Task: estimate the vdW-DF2 result for K2NbBiO6 [No. 225] (remark: doubtful: it includes the strain energy of another functional's geometry).
Answer: formation energy from the elements -2.0 eV/atom

Task: estimate the DFT (r2SCAN) result for Ti6Nb2VZn3 [No. 65].
Answer: formation energy from the elements -0.1 eV/atom

Task: estimate the DFT (PBEsol) result for Y3Ga [No. 221].
Answer: formation energy from the elements -0.3 eV/atom

Task: estimate the PET-OMat-S (machine-learned potential) result for PrAuGe [No. 186].
Answer: formation energy from the elements -0.8 eV/atom

Q: What does DFT (r2SCAN) give for Au2AgCoIn2 [No. 5] (remark: not the ground state; doubtful)?
A: The formation energy from the elements is 0.0 eV/atom.

Q: What does DFT (PBEsol) give for BaCaCdSb2 [No. 36]?
A: The formation energy from the elements is -0.9 eV/atom.

Q: What does hybrid DFT (HSE06) give for Li2ThGeSe3S [No. 6]?
A: The formation energy from the elements is -1.3 eV/atom.

Q: What does BEEF-vdW give for HfNbMoN3 [No. 149]?
A: The formation energy from the elements is -0.9 eV/atom.

Task: estimate the hybrid DFT (HSE06) result for In3P2As [No. 156] (remark: doubtful: it includes the strain energy of another functional's geometry).
Answer: formation energy from the elements -0.3 eV/atom

Task: estimate the DFT (PBEsol) result for KO8 [F222].
Answer: formation energy from the elements -0.4 eV/atom

Task: estimate the DFT (r2SCAN) result for AuCu4In [No. 216].
Answer: formation energy from the elements 0.0 eV/atom

Task: estimate the r²SCAN+D4 result for Zn6SSe2Te3 [No. 6] (remark: doubtful: it includes the strain energy of another functional's geometry).
Answer: formation energy from the elements -0.7 eV/atom

Q: What does r²SCAN+SOC give for WTaCu2 [P-6m2]?
A: The formation energy from the elements is 0.4 eV/atom.

Q: What does DFT (r2SCAN) give for TiIrCuAl6 [No. 99]?
A: The formation energy from the elements is -0.3 eV/atom.

Task: estimate the DFT (r2SCAN) result for Ta3TiV2N6 [No. 174].
Answer: formation energy from the elements -1.3 eV/atom

Task: estimate the PET-OMAD-S (machine-learned potential) result for CaPdCuGa [No. 160].
Answer: formation energy from the elements -0.5 eV/atom